TiN(111)/a-HfO<sub>2</sub>/TiN(111) stack with 5.2 × 10¹⁴ cm⁻² of additional O, at interface 2
functional: DFT (r2SCAN)
remark: one small model of the interface; the same calculation in HSE06 failed its lab check on electron barriers
hole barrier height from the Fermi level to the oxide VBM: 3.79 eV

TaN/a-HfO<sub>2</sub>/TaN metal–insulator–metal (MIM) stack with (001) electrode faces, at interface 2
functional: DFT (r2SCAN)
remark: one small model of the interface; the same calculation in HSE06 failed its lab check on electron barriers
hole barrier height from the Fermi level to the oxide VBM: 3.67 eV

a stack of monoclinic ZrO2(010) between TiN(001) electrodes, interface 2
functional: DFT (r2SCAN)
remark: one small model of the interface; the same calculation in HSE06 failed its lab check on electron barriers
hole barrier height from the Fermi level to the oxide VBM: 3.80 eV